[r²SCAN] BaAg2In10 (No. 69): spectral width of the hyperbolic regime = 0.00 eV, mean imaginary dielectric constant ε₂ due to interband transitions at wavelengths of 800 to 2500 nm = 75
[r2SCAN+rVV10 shifted to the HSE06 gap] PtC2N2H8Cl2 (No. 2): refractive index n (λ → ∞) = 1.85, high-frequency relative permittivity = 3.44, refractive index at 589 nm = 1.89, optical anisotropy Δn in the long-wavelength limit = 0.049, birefringence at a wavelength of 589 nm = 0.051, V-number = 32
[r²SCAN] ScHfAu4 (No. 12): second-order elastic constant C11 = 279 GPa, second-order elastic constant C12 = 110 GPa, second-order elastic constant C13 = 103 GPa, second-order elastic constant C22 = 194 GPa, second-order elastic constant C23 = 135 GPa, second-order elastic constant C33 = 207 GPa
[r2SCAN+U+rVV10] RbTlMoBr6 (No. 163): electron effective mass m* = 5.30 m_e
[r2SCAN+rVV10] CsRbBe2As2 (No. 8): principal EFG component V_zz at the Cs site = 6.32 ×10²¹ V/m², EFG asymmetry parameter η at the Cs site = 0.12, unsigned quadrupole coupling constant (QCC) of Cs = 0.524 MHz, highest zero-field quadrupole resonance frequency of the Cs nuclei = 0.112 MHz, principal EFG component V_zz at the Rb site = 2.80 ×10²¹ V/m², EFG asymmetry parameter η at the Rb site = 0.17
[r²SCAN] MgV2Rh3 (P4/mmm): NN V–Rh separation = 2.55 Å, NN Mg–Rh separation = 2.75 Å
[r2SCAN+rVV10] C4H12N4O7Zn (P-1): electron DOS effective mass = 13 m_e, electron effective density of states (Nc) at 300 K = 1.2e+21 cm⁻³, energy separation to the next conduction band = 0.03 eV, effective mass of a hole (m*_h) = 7.5 m_e, density-of-states mass m_d* for holes = 6.8 m_e, VB effective density of states at 300 K = 4.5e+20 cm⁻³
[r2SCAN+rVV10 shifted to the HSE06 gap] CdCON2H4Cl2 (P-1): refractive index at 589 nm for light polarized at 34° to a = 1.67, RI (λ = 589 nm, close to the ac-plane normal) = 1.75, refractive index n for 589 nm light polarised at 39° to the c axis = 1.78